Calculated properties

Task: estimate the r2SCAN+rVV10 result for the (001) surface plane of MgHgS2 [P-4m2] (remark: may be polar).
Answer: surface energy σ 1.70 J m-2

Q: What does DFT-r2SCAN give for the (101) surface plane of MgPd [P4/mmm]?
A: The surface energy σ is 1.19 J m-2.

Task: estimate the r2SCAN+rVV10 result for the (110) surface of NaGeSbO5 [C2/c].
Answer: surface energy σ 1.41 J m-2

Task: estimate the r2SCAN+rVV10 result for the (001) surface of Sr3NiZn2 [Pnma] (no spin).
Answer: surface energy σ 0.69 J m-2

Q: What does DFT-r2SCAN give for the (110) surface plane of Y2O2(CO3) [Cmcm]?
A: The surface energy σ is 0.67 J m-2.

Task: estimate the DFT-r2SCAN result for the (100) surface of CaSb2O6 [P42/mnm].
Answer: surface energy σ 1.02 J m-2

Q: What does DFT-r2SCAN give for the (112) surface plane of Tl24Zn7SnCl40 [I-4m2] (remark: perhaps lowered by a distortion)?
A: The surface energy σ is 0.14 J m-2.

Q: What does r2SCAN+rVV10 give for the (111) surface of Sc2NiSi [Fm-3m] (no spin) (remark: perhaps lowered by a distortion)?
A: The surface energy σ is 1.46 J m-2.